Calculated properties

We ran r²SCAN on ScSi2Zr (space group Amm2) and found that its nearest-neighbour spacing d(Si–Si) is 2.45 Å, its minimum Sc–Si interatomic distance is 2.74 Å and its minimum Zr–Si interatomic distance is 2.74 Å.